DFT results

uncharged aqueous species [Ni(H$_{2}$PO$_{4}$)$_{2}$(H$_{2}$O)$_{4}$], octahedral, triplet, ligand bound by 2 phosphoryl O, protonated at phosphoryl O ×4; ligand, in any protonation state: phosphate
functional: B3LYP-D4/C-PCM with no outer waters
O–H bond length for the most positively charged H: 0.973 Å
zero-point vibrational energy: 469.6 kJ/mol
number of atoms directly bonded to the nickel atom: 6

Ge-substituted ZnO (P63mc, Zn-site dopant fraction 1.39%, dopant density 5.9×10²⁰ cm⁻³), periodically repeated neutral impurity with 3m point symmetry, at the pure host's r2SCAN lattice constants
functional: r2SCAN meta-GGA
remark: not checked against measurements
interatomic distance from Ge averaged over its first nearest neighbors (1NN): 1.801 Å
length of the shortest bond to germanium: 1.800 Å
maximum Ge–ligand bond length: 1.803 Å
displacement Δr of Ge relative to the host lattice site: 0.00 Å
average bond length of the replaced host atom before doping: 1.973 Å

gaseous SiH3CH2SiH2Me, name: 1,3-disilabutane
functional: PBE0-D3(BJ)//ωB97X-D3(BJ)
vertical IP: 10.44 eV
adiabatic ionization energy: 9.44 eV

monoclinic HfO2 in P21/c, Y on Hf's site, charge 0, spin 1/2, about C1 symmetry
functional: PBEsol on HSE06 geometries
remark: a lower, rearranged state exists
sum of Hf atomic spin populations: -0.04 electrons
sum of O atomic spin populations: 1.05 electrons
sum of Y atomic spin populations: 0.00 electrons

Si(CH3)2* dissociation into SiCH3* and CH3* on Ni(111)
functional: r²SCAN+rVV10//rev-vdW-DF2
remark: the same calculation in rev-vdW-DF2 missed its lab check
activation barrier relative to the adsorbed reactant: 0.54 eV

amorphous Ta$_{2}$O$_{5}$ with 4.7 OH per square nanometre, following O-H* + MoF$_{6}$ → O-MoF$_{5}$* + HF, reaction MoF5* + H2 → MoHF4* + HF, 1.27 nm² periodic slab model
functional: rev-vdW-DF2//r²SCAN+rVV10
remark: not checked against measurements; one patch of a glass that a learned potential made; the precursor's own reaction is doubtful; the slab has a lower form
reaction energy between isolated reactants and isolated products: 1.18 eV

elementary step CH$_{3}$CCH* + * → CH$_{3}$C* + CH* on Si-terminated TiSi$_{2}$(111) in the C54 phase
functional: rev-vdW-DF2
remark: this method missed its lab check
activation barrier relative to the adsorbed reactant: 1.27 eV
TS energy vs. gas-phase reactant: -1.09 eV

reaction Ni(tmeda)* → Ni* + tmeda* on Al/Ni-terminated NiAl(110), tmeda: tetramethylethylenediamine
functional: r²SCAN+rVV10//rev-vdW-DF2
remark: this method puts whole depositions too far uphill
reaction energy E$_{rxn}$, non-interacting separate adsorbates: 0.74 eV